Simulation summary

formula	symmetry	theory	remark	alloy formation enthalpy from the I4/mmm parent compounds BaO2 and SrO2 [meV/atom]
BaSr3O8	Immm	hybrid DFT (HSE06)	doubtful: it includes the strain energy of another functional's geometry	14.36